First-principles data

We ran DFT (r2SCAN) on TlFe(SO₄)₂ [#147] and found that its calculated electronic band gap is 1.9 eV.
We ran hybrid DFT (HSE06) on Cs₂PbSn [#15] and found that its calculated electronic band gap is 1.3 eV.
When Cr2S3 [Pbcn] is calculated with DFT (PBE), the calculated electronic band gap is 0.3 eV. In experiments on Cr2S3 (phase not stated), the band gap is 0.9 eV (n-type).
We ran DFT (r2SCAN) on MnSeS [#31] and found that its calculated electronic band gap is 0.0 eV.